Simulation summary

monoclinic NaLiV2Se3S in C2/m, (001)-plane biaxial strain: -1.5%
functional: PBEsol
remark: doubtful: the gap is so narrow that the bands may be inverted
m_h* (harmonic average over directions): 1.151 m_e

MnPt2Ga in Fm-3m
functional: OFR2
formation energy per atom: -0.5 eV/atom

cubic UNi4Al in F-43m, (001)-plane biaxial strain: +1%
functional: MACE-MPA-0 (machine-learned potential)
lowest Γ-point phonon frequency excluding acoustic modes (imaginary reported as negative): 48.97 cm⁻¹

trigonal CsMnRuO6 in P-31m
functional: r2SCAN
formation energy per atom: -1.4 eV/atom

LiLu2NbO6 in P21/c
functional: PBEsol
θ_D from elastic constants: 402.3 K

trigonal InGaTe2 in P3m1
functional: MACE-MPA-0+D3(BJ) (machine-learned potential)
mean atomic volume: 32 Å³ per atom

tetragonal Nb2MnFeIr2Al2 in P-4m2
functional: PBEsol+SOC
mean density of states in a window of roughly ±0.2 eV centred on E_F: 0.273 states/eV per atom
highest spin magnetic moment among all atomic sites: 1.195 Bohr magnetons
max. abs. orbital moment on a single atom: 0.014 Bohr magnetons

tetragonal VRuFe2 in P4/mmm
functional: revTPSS
remark: doubtful
mean density of states in a window of roughly ±0.2 eV centred on E_F: 0.920 states/eV per atom
⟨v_F⟩: 3.823 10⁵ m/s
spin polarization near E_F: -24.89 %
highest spin magnetic moment among all atomic sites: 1.509 Bohr magnetons